DFT results

We ran r2SCAN on an O atom (neighbours Zn at 2.02 Å (which has 4 O), In at 2.08 Å (5 O), In at 2.09 Å (6 O); 2.38 Å from the defect) at interstitial H (charge -1; as H on metal; nearest metals In at 1.8 Å, Zn at 2.0 Å, In at 2.6 Å, Ga at 3.0 Å and Ga at 3.2 Å) in amorphous In-Ga-Zn-O (In:Ga:Zn = 4:1:1) (remark: not checked against measurements; a learned potential made the glass; usually not the lowest form at this charge; without the cell's charged background, about 0.2 eV higher per unit of positive charge; with the core hole its sign may differ) and found that its initial-state O 1s binding-energy shift (relative to its element's mean in the defect-free film) is -0.63 eV and its initial-state O 1s binding-energy shift (relative to the same atom without the defect) is -0.30 eV.
When an O atom (of a hydroxyl; neighbours Ga at 1.83 Å (which has 4 O), Ga at 2.06 Å (5 O); H at 0.973 Å; 0.97 Å from the defect) at interstitial H (charge +1; as a hydroxyl; nearest metals Ga at 2.4 Å, Zn at 2.6 Å, Ga at 2.6 Å, Zn at 3.1 Å and Ga at 3.1 Å) in amorphous Ga-Zn oxide (Ga:Zn = 5:1) is calculated with r2SCAN (remark: not checked against measurements; a learned potential made the glass; includes a lasting rearrangement of the glass; without the cell's charged background, about 0.2 eV higher per unit of positive charge; with the core hole its sign may differ), the initial-state O 1s binding-energy shift (relative to its element's mean in the defect-free film) is 0.70 eV and the initial-state O 1s binding-energy shift (relative to the same atom without the defect) is 0.66 eV.
When an O atom (of a hydroxyl; neighbours Ga at 1.89 Å (which has 4 O), In at 2.22 Å (6 O); H at 0.970 Å; 0.97 Å from the defect) at an O vacancy holding two H (charge +2; as one H on metal and a hydroxyl; the missing O was bonded to 1 In, 1 Ga and 1 Zn; nearest metals Zn at 1.9 Å, Ga at 1.9 Å, In at 2.3 Å, Ga at 3.3 Å and In at 3.7 Å) in amorphous In-Ga-Zn-O (In:Ga:Zn = 3:2:1) is calculated with r2SCAN (remark: not checked against measurements; a learned potential made the glass; without the cell's charged background, about 0.2 eV higher per unit of positive charge; with the core hole its sign may differ), the initial-state O 1s binding-energy shift (relative to its element's mean in the defect-free film) is 1.11 eV and the initial-state O 1s binding-energy shift (relative to the same atom without the defect) is 1.12 eV.
When an O atom (bonded to 2 Ga and 1 Zn; 2.64 Å from the defect) at an O vacancy (charge +2; the missing O was bonded to 3 Ga and 1 Zn; nearest metals Ga at 2.1 Å, Ga at 2.3 Å, Ga at 2.3 Å, Zn at 2.4 Å and Ga at 3.0 Å) in amorphous In-Ga-Zn oxide (In:Ga:Zn = 1:3:2) is calculated with r2SCAN (remark: not checked against measurements; a learned potential made the glass; without the cell's charged background, about 0.2 eV higher per unit of positive charge; with the core hole its sign may differ), the initial-state O 1s binding-energy shift (relative to its element's mean in the defect-free film) is 0.47 eV and the initial-state O 1s binding-energy shift (relative to the same atom without the defect) is 0.62 eV.
We ran r2SCAN on an O atom (bonded to 2 In and 1 Ga; 3.91 Å from the defect) at an O vacancy holding one H (charge -1; as H on metal; the missing O was bonded to 2 In and 1 Ga; nearest metals Ga at 1.8 Å, In at 2.0 Å, In at 2.4 Å, In at 3.4 Å and In at 3.5 Å) in amorphous In-Ga oxide (In:Ga = 2:1) (remark: not checked against measurements; a learned potential made the glass; it may ionize in a larger cell; metals trap two of the electrons, and in HSE06 such forms are almost never as stable as charge +1; includes a lasting rearrangement of the glass; without the cell's charged background, about 0.2 eV higher per unit of positive charge; with the core hole its sign may differ) and found that its initial-state O 1s binding-energy shift (relative to its element's mean in the defect-free film) is -0.07 eV and its initial-state O 1s binding-energy shift (relative to the same atom without the defect) is 0.02 eV.
We ran r2SCAN on an O atom (bonded to 2 In and 1 Ga; 3.90 Å from the defect) at an O vacancy (charge +2; the missing O was bonded to 2 In and 2 Zn; nearest metals Zn at 2.2 Å, In at 2.5 Å, Zn at 2.6 Å, In at 2.7 Å and Zn at 3.6 Å) in amorphous In-Ga-Zn-O (In:Ga:Zn = 3:1:1) (remark: not checked against measurements; a learned potential made the glass; without the cell's charged background, about 0.2 eV higher per unit of positive charge; with the core hole its sign may differ) and found that its initial-state O 1s binding-energy shift (relative to its element's mean in the defect-free film) is 0.39 eV and its initial-state O 1s binding-energy shift (relative to the same atom without the defect) is 0.01 eV.
When an O atom (bonded to 3 In; 2.85 Å from the defect) at interstitial H (charge -1; as a hydroxyl; nearest metals In at 2.5 Å, In at 2.6 Å, In at 2.7 Å, In at 2.8 Å and In at 2.9 Å) in amorphous In2O3 is calculated with r2SCAN (remark: not checked against measurements; a learned potential made the glass; it may ionize in a larger cell; metals trap two of the electrons, and in HSE06 such forms are almost never as stable as charge +1; includes a lasting rearrangement of the glass; without the cell's charged background, about 0.2 eV higher per unit of positive charge; with the core hole its sign may differ), the initial-state O 1s binding-energy shift (relative to its element's mean in the defect-free film) is -0.57 eV and the initial-state O 1s binding-energy shift (relative to the same atom without the defect) is 0.03 eV.
When an O atom (bonded to 1 In and 2 Ga; 2.60 Å from the defect) at interstitial H (charge -1; as H on metal; nearest metals Ga at 1.6 Å, Ga at 1.7 Å, Ga at 2.7 Å, Ga at 3.1 Å and Ga at 3.1 Å) in amorphous oxide of In and Ga in the atomic ratio 1:5 is calculated with r2SCAN (remark: not checked against measurements; a learned potential made the glass; usually not the lowest form at this charge; without the cell's charged background, about 0.2 eV higher per unit of positive charge; with the core hole its sign may differ), the initial-state O 1s binding-energy shift (relative to its element's mean in the defect-free film) is -0.65 eV and the initial-state O 1s binding-energy shift (relative to the same atom without the defect) is -0.25 eV.
When an O atom (bonded to 2 In and 2 Zn; 3.02 Å from the defect) at an O vacancy (charge +2; the missing O was bonded to 2 In and 2 Zn; nearest metals In at 2.4 Å, In at 2.7 Å, Zn at 2.7 Å, Zn at 2.7 Å and Zn at 2.7 Å) in amorphous In-Zn oxide (In:Zn = 1:1) is calculated with r2SCAN (remark: not checked against measurements; a learned potential made the glass; without the cell's charged background, about 0.2 eV higher per unit of positive charge; with the core hole its sign may differ), the initial-state O 1s binding-energy shift (relative to its element's mean in the defect-free film) is 0.41 eV and the initial-state O 1s binding-energy shift (relative to the same atom without the defect) is 0.21 eV.
When an O atom (bonded to 2 In and 2 Ga; 3.45 Å from the defect) at an O vacancy with one H 3.9 Å away (charge -1; as H on metal; the missing O was bonded to 1 In, 2 Ga and 1 Zn; the metals nearest to the vacant site are Ga at 1.8 Å, In at 2.0 Å, In at 2.2 Å, Zn at 2.5 Å and In at 3.2 Å) in amorphous In-Ga-Zn-O (In:Ga:Zn = 1:2:1) is calculated with r2SCAN (remark: not checked against measurements; a learned potential made the glass; the structure isn't a minimum in HSE06; metals trap two of the electrons, and in HSE06 such forms are almost never as stable as charge +1; without the cell's charged background, about 0.2 eV higher per unit of positive charge; with the core hole its sign may differ), the initial-state O 1s binding-energy shift (relative to its element's mean in the defect-free film) is -0.03 eV and the initial-state O 1s binding-energy shift (relative to the same atom without the defect) is -0.03 eV.
When an O atom (bonded to 4 Zn; 3.11 Å from the defect) at an O vacancy holding one H (charge -1; as H on metal; the missing O was bonded to 1 Ga and 3 Zn; nearest metals Zn at 1.8 Å, Zn at 1.9 Å, Ga at 2.3 Å, Zn at 2.4 Å and Zn at 3.3 Å) in amorphous Ga-Zn oxide (Ga:Zn = 1:2) is calculated with r2SCAN (remark: not checked against measurements; a learned potential made the glass; metals trap two of the electrons, and in HSE06 such forms are almost never as stable as charge +1; includes a lasting rearrangement of the glass; without the cell's charged background, about 0.2 eV higher per unit of positive charge; with the core hole its sign may differ), the initial-state O 1s binding-energy shift (relative to its element's mean in the defect-free film) is -0.09 eV and the initial-state O 1s binding-energy shift (relative to the same atom without the defect) is 0.01 eV.
We ran r2SCAN on an O atom (bonded to 2 Ga and 2 Zn; 3.16 Å from the defect) at an O vacancy holding one H (charge +1; as H on metal; the missing O was bonded to 3 Ga; nearest metals Ga at 1.7 Å, Ga at 2.1 Å, Ga at 3.0 Å, Ga at 3.0 Å and Zn at 3.1 Å) in amorphous oxide of Ga and Zn in the atomic ratio 2:1 (remark: not checked against measurements; a learned potential made the glass; without the cell's charged background, about 0.2 eV higher per unit of positive charge; with the core hole its sign may differ) and found that its initial-state O 1s binding-energy shift (relative to its element's mean in the defect-free film) is -0.02 eV and its initial-state O 1s binding-energy shift (relative to the same atom without the defect) is 0.07 eV.
We ran r2SCAN on an O atom (neighbours Ga at 1.80 Å (which has 4 O), Zn at 1.93 Å (4 O), Zn at 1.93 Å (4 O); 3.3 Å from the defect) at an O vacancy holding one H (charge -1; as H on metal; the missing O was bonded to 2 Ga and 1 Zn; nearest metals Ga at 1.9 Å, Zn at 2.1 Å, Ga at 2.6 Å, Zn at 3.0 Å and Zn at 3.1 Å) in amorphous Ga-Zn oxide (Ga:Zn = 1:1) (remark: not checked against measurements; a learned potential made the glass; metals trap two of the electrons; without the cell's charged background, about 0.2 eV higher per unit of positive charge; with the core hole its sign may differ) and found that its initial-state O 1s binding-energy shift (relative to its element's mean in the defect-free film) is -0.29 eV and its initial-state O 1s binding-energy shift (relative to the same atom without the defect) is -0.83 eV.
We ran r2SCAN on an O atom (neighbours Ga at 1.83 Å (which has 3 O), In at 2.06 Å (6 O), In at 2.10 Å (5 O); 2.4 Å from the defect) at an O vacancy holding one H (charge -1; as H on metal; the missing O was bonded to 1 In and 3 Ga; nearest metals In at 1.5 Å, Ga at 1.7 Å, Ga at 2.1 Å, Ga at 2.7 Å and Ga at 3.0 Å) in amorphous oxide of In and Ga in the atomic ratio 1:1 (remark: not checked against measurements; a learned potential made the glass; metals trap two of the electrons, and in HSE06 such forms are almost never as stable as charge +1; includes a lasting rearrangement of the glass; without the cell's charged background, about 0.2 eV higher per unit of positive charge; with the core hole its sign may differ) and found that its initial-state O 1s binding-energy shift (relative to its element's mean in the defect-free film) is -0.14 eV and its initial-state O 1s binding-energy shift (relative to the same atom without the defect) is -0.58 eV.
We ran r2SCAN on an O atom (bonded to 2 Ga and 2 Zn; 2.81 Å from the defect) at an O vacancy holding one H (charge +1; as H on metal; the missing O was bonded to 2 Ga and 1 Zn; nearest metals Ga at 1.9 Å, Ga at 1.9 Å, Zn at 2.3 Å, Zn at 3.6 Å and Zn at 3.7 Å) in amorphous In-Ga-Zn-O (In:Ga:Zn = 1:4:1) (remark: not checked against measurements; a learned potential made the glass; without the cell's charged background, about 0.2 eV higher per unit of positive charge; with the core hole its sign may differ) and found that its initial-state O 1s binding-energy shift (relative to its element's mean in the defect-free film) is 0.45 eV and its initial-state O 1s binding-energy shift (relative to the same atom without the defect) is 0.38 eV.
We ran r2SCAN on an O atom (bonded to 2 In and 2 Zn; 2.93 Å from the defect) at an O vacancy (charge +2; the missing O was bonded to 2 In and 1 Zn; nearest metals Zn at 2.2 Å, In at 2.3 Å, In at 2.4 Å, Zn at 2.7 Å and In at 3.0 Å) in amorphous In-Ga-Zn-O (In:Ga:Zn = 3:1:2) (remark: not checked against measurements; a learned potential made the glass; includes a lasting rearrangement of the glass; without the cell's charged background, about 0.2 eV higher per unit of positive charge; with the core hole its sign may differ) and found that its initial-state O 1s binding-energy shift (relative to its element's mean in the defect-free film) is -0.24 eV and its initial-state O 1s binding-energy shift (relative to the same atom without the defect) is 0.23 eV.
We ran r2SCAN on an O atom (bonded to 1 In, 2 Ga and 1 Zn; 3.53 Å from the defect) at interstitial H (charge -1; as a hydroxyl; nearest metals Ga at 2.5 Å, In at 2.7 Å, In at 2.8 Å, In at 3.0 Å and Ga at 3.0 Å) in amorphous In-Ga-Zn-O (In:Ga:Zn = 2:3:1) (remark: not checked against measurements; a learned potential made the glass; it may ionize in a larger cell; metals trap two of the electrons, and in HSE06 such forms are almost never as stable as charge +1; without the cell's charged background, about 0.2 eV higher per unit of positive charge; with the core hole its sign may differ) and found that its initial-state O 1s binding-energy shift (relative to its element's mean in the defect-free film) is -0.36 eV and its initial-state O 1s binding-energy shift (relative to the same atom without the defect) is 0.26 eV.
We ran r2SCAN on an O atom (bonded to 4 Zn; 2.94 Å from the defect) at an O vacancy (charge 0; the missing O was bonded to 2 In and 2 Zn; nearest metals In at 1.7 Å, Zn at 2.1 Å, Zn at 2.4 Å, In at 2.6 Å and Zn at 3.2 Å) in amorphous In-Zn oxide (In:Zn = 1:2) (remark: not checked against measurements; a learned potential made the glass; it may ionize in a larger cell; with the core hole its sign may differ) and found that its initial-state O 1s binding-energy shift (relative to its element's mean in the defect-free film) is -0.01 eV and its initial-state O 1s binding-energy shift (relative to the same atom without the defect) is 0.19 eV.
When an O atom (bonded to 2 In and 2 Zn; 2.84 Å from the defect) at an O vacancy holding one H (charge +1; as H on metal; the missing O was bonded to 3 In; nearest metals In at 2.1 Å, In at 2.2 Å, In at 2.5 Å, Zn at 3.1 Å and Zn at 3.1 Å) in amorphous In-Zn oxide (In:Zn = 2:1) is calculated with r2SCAN (remark: not checked against measurements; a learned potential made the glass; without the cell's charged background, about 0.2 eV higher per unit of positive charge; with the core hole its sign may differ), the initial-state O 1s binding-energy shift (relative to its element's mean in the defect-free film) is 0.40 eV and the initial-state O 1s binding-energy shift (relative to the same atom without the defect) is 0.25 eV.
When an O atom (bonded to 2 In and 2 Zn; 2.75 Å from the defect) at an O vacancy (charge +2; the missing O was bonded to 2 In, 1 Ga and 1 Zn; nearest metals Ga at 1.6 Å, Zn at 1.9 Å, In at 2.5 Å, In at 2.7 Å and In at 3.3 Å) in amorphous In-Ga-Zn-O (In:Ga:Zn = 2:1:2) is calculated with r2SCAN (remark: not checked against measurements; a learned potential made the glass; includes a lasting rearrangement of the glass; without the cell's charged background, about 0.2 eV higher per unit of positive charge; with the core hole its sign may differ), the initial-state O 1s binding-energy shift (relative to its element's mean in the defect-free film) is 0.19 eV and the initial-state O 1s binding-energy shift (relative to the same atom without the defect) is 0.24 eV.
When an O atom (bonded to 2 Ga and 1 Zn; 3.70 Å from the defect) at an O vacancy with one H 2.5 Å away (charge -1; as H on metal; the missing O was bonded to 2 In and 2 Zn; the metals nearest to the vacant site are In at 1.7 Å, Zn at 1.8 Å, In at 2.1 Å, Zn at 2.3 Å and Ga at 3.4 Å) in amorphous InGaZnO4 of low density (5.24 g/cm³) is calculated with r2SCAN (remark: not checked against measurements; a learned potential made the glass; it may ionize in a larger cell; metals trap two of the electrons, and in HSE06 such forms are almost never as stable as charge +1; without the cell's charged background, about 0.2 eV higher per unit of positive charge; with the core hole its sign may differ), the initial-state O 1s binding-energy shift (relative to its element's mean in the defect-free film) is -0.28 eV and the initial-state O 1s binding-energy shift (relative to the same atom without the defect) is -0.02 eV.
We ran r2SCAN on an O atom (bonded to 3 In and 1 Ga; 3.86 Å from the defect) at an O vacancy (charge +2; the missing O was bonded to 2 In and 1 Ga; nearest metals Ga at 2.0 Å, In at 2.5 Å, In at 3.0 Å, In at 3.2 Å and Ga at 3.4 Å) in amorphous oxide of In and Ga in the atomic ratio 3:1 (remark: not checked against measurements; a learned potential made the glass; includes a lasting rearrangement of the glass; without the cell's charged background, about 0.2 eV higher per unit of positive charge; with the core hole its sign may differ) and found that its initial-state O 1s binding-energy shift (relative to its element's mean in the defect-free film) is 0.51 eV and its initial-state O 1s binding-energy shift (relative to the same atom without the defect) is 0.05 eV.
When an O atom (bonded to 3 In; 3.36 Å from the defect) at an O vacancy with one H 3.6 Å away (charge -1; as H on metal; the missing O was bonded to 3 In and 1 Zn; the metals nearest to the vacant site are In at 1.7 Å, In at 2.0 Å, In at 2.3 Å, In at 3.5 Å and In at 3.9 Å) in amorphous In-Ga-Zn-O (In:Ga:Zn = 10:1:1) is calculated with r2SCAN (remark: not checked against measurements; a learned potential made the glass; it may ionize in a larger cell; metals trap two of the electrons, and in HSE06 such forms are almost never as stable as charge +1; without the cell's charged background, about 0.2 eV higher per unit of positive charge; with the core hole its sign may differ), the initial-state O 1s binding-energy shift (relative to its element's mean in the defect-free film) is -0.28 eV and the initial-state O 1s binding-energy shift (relative to the same atom without the defect) is -0.05 eV.
We ran r2SCAN on an O atom (bonded to 3 Ga; 3.58 Å from the defect) at interstitial H (charge -1; as a hydroxyl; nearest metals Ga at 2.5 Å, Ga at 2.6 Å, Ga at 2.9 Å, Ga at 3.2 Å and Ga at 3.2 Å) in amorphous Ga2O3 (remark: not checked against measurements; a learned potential made the glass; it may ionize in a larger cell; metals trap two of the electrons; without the cell's charged background, about 0.2 eV higher per unit of positive charge; with the core hole its sign may differ) and found that its initial-state O 1s binding-energy shift (relative to its element's mean in the defect-free film) is -0.60 eV and its initial-state O 1s binding-energy shift (relative to the same atom without the defect) is -0.07 eV.
We ran r2SCAN on an O atom (bonded to 1 Ga and 3 Zn; 3.35 Å from the defect) at interstitial H (charge -1; as a hydroxyl; nearest metals Zn at 2.4 Å, Zn at 2.6 Å, Zn at 2.7 Å, Zn at 2.7 Å and Zn at 2.7 Å) in amorphous oxide of Ga and Zn in the atomic ratio 1:5 (remark: not checked against measurements; a learned potential made the glass; metals trap two of the electrons, and in HSE06 such forms are almost never as stable as charge +1; includes a lasting rearrangement of the glass; without the cell's charged background, about 0.2 eV higher per unit of positive charge; with the core hole its sign may differ) and found that its initial-state O 1s binding-energy shift (relative to its element's mean in the defect-free film) is 0.20 eV and its initial-state O 1s binding-energy shift (relative to the same atom without the defect) is -0.09 eV.
We ran r2SCAN on an O atom (bonded to 2 In, 1 Ga and 1 Zn; 3.39 Å from the defect) at an O vacancy with one H 2.3 Å away (charge -1; as H on metal; the missing O was bonded to 1 In and 2 Ga; the metals nearest to the vacant site are Ga at 1.7 Å, In at 1.7 Å, Ga at 2.2 Å, Zn at 3.2 Å and In at 3.2 Å) in amorphous In-Ga-Zn-O (In:Ga:Zn = 2:1:1) (remark: not checked against measurements; a learned potential made the glass; it may ionize in a larger cell; metals trap two of the electrons, and in HSE06 such forms are almost never as stable as charge +1; without the cell's charged background, about 0.2 eV higher per unit of positive charge; with the core hole its sign may differ) and found that its initial-state O 1s binding-energy shift (relative to its element's mean in the defect-free film) is -0.27 eV and its initial-state O 1s binding-energy shift (relative to the same atom without the defect) is -0.17 eV.
When an O atom (bonded to 1 Ga and 3 Zn; 3.09 Å from the defect) at an O vacancy (charge 0; the missing O was bonded to 4 Zn; nearest metals Zn at 1.6 Å, Zn at 1.9 Å, Zn at 1.9 Å, Zn at 3.0 Å and In at 3.6 Å) in amorphous In-Ga-Zn oxide (In:Ga:Zn = 1:1:4) is calculated with r2SCAN (remark: not checked against measurements; a learned potential made the glass; with the core hole its sign may differ), the initial-state O 1s binding-energy shift (relative to its element's mean in the defect-free film) is -0.05 eV and the initial-state O 1s binding-energy shift (relative to the same atom without the defect) is 0.02 eV.
We ran r2SCAN on an O atom (bonded to 2 In and 2 Zn; 3.24 Å from the defect) at an O vacancy holding one H (charge +1; as H on metal; the missing O was bonded to 1 In, 1 Ga and 1 Zn; nearest metals Ga at 1.7 Å, Zn at 1.8 Å, In at 2.3 Å, Zn at 3.4 Å and In at 3.5 Å) in amorphous In-Ga-Zn-O (In:Ga:Zn = 5:1:3) (remark: not checked against measurements; a learned potential made the glass; without the cell's charged background, about 0.2 eV higher per unit of positive charge; with the core hole its sign may differ) and found that its initial-state O 1s binding-energy shift (relative to its element's mean in the defect-free film) is -0.31 eV and its initial-state O 1s binding-energy shift (relative to the same atom without the defect) is 0.01 eV.